Computed values

formula	theory	work of adhesion (limited to the metal's work of cohesion) [J/m²]
Bi(0001) on Mo2N(001) (anti-anatase structure)	r2SCAN+rVV10	0.46